First-principles data

[r2SCAN with half a core hole] amorphous Ga-Zn-O with Ga:Zn = 2:1, O atom (neighbours Ga at 1.83 Å (which has 4 O), Ga at 1.84 Å (5 O), Zn at 2.16 Å (6 O)), defect-free, quenched sample 1, 1 eV broadening, energy scale calibrated to ZnO's measured peak (remark: not checked against measurements; a learned potential made the glass): O K-edge absorption cross section at the 1st of 2 peaks = 1.07 Mb, maximum cross-section σ_max of O K-edge absorption peak 2 of 2 = 0.94 Mb
[r2SCAN with half a core hole] amorphous In-Zn oxide (In:Zn = 1:2), O atom (neighbours Zn at 2.02 Å (which has 4 O), In at 2.14 Å (6 O), In at 2.18 Å (6 O)), defect-free, quenched sample 5, 1 eV broadening, energy scale calibrated to ZnO's measured peak (remark: not checked against measurements; a learned potential made the glass): O K-edge absorption cross section at the 1st of 4 peaks = 1.12 Mb, maximum cross-section σ_max of O K-edge absorption peak 2 of 4 = 0.73 Mb, σ_abs at the 3rd of 4 O K-edge peaks = 0.69 Mb, oxygen K-edge X-ray absorption cross section at peak 4 of 4 = 0.46 Mb